DFT results

Task: estimate the GGA-PBEsol result for V4MnCrAl2 (P-4m2, no. 115) (superlattice period 1 + 1).
Answer: enthalpy of formation -0.18 eV per atom